First-principles data

InBiS [C2/m], free-standing 2D crystal, thickness 1 layer
functional: optB88-vdW
harmonic average of the effective mass of holes over crystal directions: 0.157 mₑ

BaAu2Sn [R-3m]
functional: HSE12s
electronic density of states near the Fermi level (within about 0.4 eV): 0.349 states/eV per atom